Ga on Al's site next to interstitial Cu in alpha-Al2O3 in R-3c (charge +2, spin 1/2, about C1 symmetry, nucleus: Cu with 6 O at 1.90 to 2.04 Å and 2 Al at 2.24 to 2.25 Å, part of the defect and with the most spin) was studied in r2SCAN on HSE06 geometries (remark: transition-metal guests' couplings missed their lab check; much of the isotropic part may be the PAW potential's error; the orbital term is left out, and may be large), where its isotropic hyperfine coupling constant a_iso for ⁶³Cu equals -205 MHz.
A Cu-on-Ge substitution (Cu_Ge) in rutile germanium(IV) oxide (charge 0, spin 3/2, about Cs symmetry, nucleus: Cu with 6 O at 1.90 to 1.98 Å, part of the defect and with the most spin) was studied in r2SCAN on HSE06 geometries (remark: transition-metal guests' couplings missed their lab check; much of the isotropic part may be the PAW potential's error; the orbital term is left out, and may be large), where its isotropic hyperfine coupling constant a_iso for ⁶³Cu equals -167 MHz.